Compound; Space group; Case; Theory; Remark; Energy relative to the ferromagnetic start [meV per Cr atom]
BaSrCrNbO6; F-43m; no spin; WC; doubtful: it includes the strain energy of another functional's geometry; 1165
LaCrCl2F4; I4/mmm; ferromagnetic (110) planes stacked antiferromagnetically; PBEsol+U; doubtful: it includes the strain energy of another functional's geometry; -0.19
CrAu6In; P4/mmm; ferromagnetic (100) planes stacked antiferromagnetically; r²SCAN-L; doubtful: it includes the strain energy of another functional's geometry; 24.51
NbW4CrN6; P-6m2; spins alternating (10-10) planes; HSE; doubtful: the cells may be in different spin or electronic states, so their differences needn't come from the stated change; -1016
Ca2CrO4; I4/mmm; spins alternating (001) planes; r²SCAN; doubtful: it includes the strain energy of another functional's geometry; -0.41
CrZn3Se4; P-43m; no spin; DFT-LDA; doubtful: it includes the strain energy of another functional's geometry; 1343
Cr2Pd3Pt3; Fmmm; ferromagnetic (010) planes stacked antiferromagnetically; GGA-PBEsol; doubtful; 119.8
Cr3Te2Se2; C2/m; non-spin-polarized; HSE; doubtful: it includes the strain energy of another functional's geometry; 2188
Cr2AlInSe6; Cm; non-spin-polarized; DFT-LDA; doubtful: it includes the strain energy of another functional's geometry; 554.8
CrPtF6; P-1; ferromagnetic (010) planes stacked antiferromagnetically; HSE; doubtful: it includes the strain energy of another functional's geometry; 0.45
Nb3Cr5C4; P4mm; non-spin-polarized; optPBE-vdW; doubtful: it includes the strain energy of another functional's geometry; 39.36
CrAl4; I4/m; no spin; HSE; doubtful: it includes the strain energy of another functional's geometry; 195.9
Cr2Ga2SeS5; Cm; non-spin-polarized; DFT-LDA; doubtful: it includes the strain energy of another functional's geometry; 318.1
Cr2Pd3Pt5; Pm; ferromagnetic (001) planes stacked antiferromagnetically; AM05; doubtful: it includes the strain energy of another functional's geometry; -161.8
beta-CrPO4; -; non-spin-polarized; optB88-vdW; doubtful: it includes the strain energy of another functional's geometry; 1394
CrPd4Au3; I4/mmm; no spin; DFT-LDA; doubtful: it includes the strain energy of another functional's geometry; 735.6